According to PBEsol, the In3RhCa2 (10-10) surface in P6_3/mmc, #194 (10.2 Å thick film) has a DOS near E_F (about ±0.2 eV) of 0.666 states/eV per atom. According to r2SCAN, AlCu2Co in R3m, #160 has a DOS near E_F (about ±0.2 eV) of 0.401 states/eV per atom, a mean Fermi speed of 4.896 10⁵ m/s, a near-E_F spin polarization of -9.65 % and a max. atomic spin moment m_s of 1.442 Bohr magnetons. At the LDA level, the AlB2-type HfB2 (11-20) surface in P6/mmm, #191 (10.9 Å thick film) shows a DOS near E_F (about ±0.2 eV) of 0.432 states/eV per atom. At the LDA level, a (10-10) film of CoAuSn4 (about 8 Å thick ({211} on the underlying cubic axes), with Bi for the outermost Sn) (remark: doubtful: a label or description may not fit the structure that was computed) shows a DOS near E_F (about ±0.2 eV) of 0.537 states/eV per atom. At the HSE12s level, the (111) surface of IrRh3 in Pm-3m (10.9 Å film) shows a DOS near E_F (about ±0.2 eV) of 0.968 states/eV per atom. According to HSE06, the α-AuTi (100) surface (6.6 Å thick film) has a DOS near E_F (about ±0.2 eV) of 0.689 states/eV per atom. At the PBEsol level, the (110) surface of Mn2As in F-43m (7.7 Å film) (remark: doubtful) shows a DOS near E_F (about ±0.2 eV) of 0.703 states/eV per atom, a near-E_F spin polarization of 42.49 % and a max. atomic spin moment m_s of 2.837 Bohr magnetons. According to PBEsol, the Y2CaTe3 (010) surface in Immm, #71 (6.1 Å thick film) has a DOS near E_F (about ±0.2 eV) of 0.720 states/eV per atom. According to r2SCAN, the Ta2ZrHfSi2 (100) surface in I4mm, #107 (7.6 Å thick film) has a DOS near E_F (about ±0.2 eV) of 0.887 states/eV per atom. According to SOGGA, the Ni2NpGe2 (100) surface in I4/mmm, #139 (8.0 Å thick film) (remark: not the ground state) has a DOS near E_F (about ±0.2 eV) of 1.991 states/eV per atom, a near-E_F spin polarization of 73.88 % and a max. atomic spin moment m_s of 3.921 Bohr magnetons. According to PBEsol, Mg5Zn4 in I4/mmm has a DOS near E_F (about ±0.2 eV) of 0.371 states/eV per atom. According to HISS, a (100)-cut slab of AlAgZr (≈11 Å thick, Ag → Zn substitution at the outermost Ag sites) has a DOS near E_F (about ±0.2 eV) of 0.336 states/eV per atom. According to PBEsol, the Pd4IrMg5 (101) surface in P4/mmm, #123 (9.3 Å thick film) has a DOS near E_F (about ±0.2 eV) of 0.420 states/eV per atom. At the BEEF-vdW level, the Al5NiRu4 (110) surface in P4/mmm, #123 (8.4 Å thick film) shows a DOS near E_F (about ±0.2 eV) of 0.752 states/eV per atom. At the r2SCAN level, the Sn2AgSb (11-20) surface in R-3m, #166 (8.4 Å thick film) (remark: doubtful) shows a DOS near E_F (about ±0.2 eV) of 0.463 states/eV per atom. At the LDA level, the SnCu3 (11-20) surface in P6_3/mmc, #194 (8.2 Å thick film) shows a DOS near E_F (about ±0.2 eV) of 0.395 states/eV per atom.